formula; symmetry; functional; remark; energy relative to the composition-weighted average of TaVO5 and TaNbO5 in their Pmn21 forms [meV atom⁻¹]
Ta2NbVO10; Pm, No. 6; PBE; doubtful: it includes the strain energy of another functional's geometry; 2.004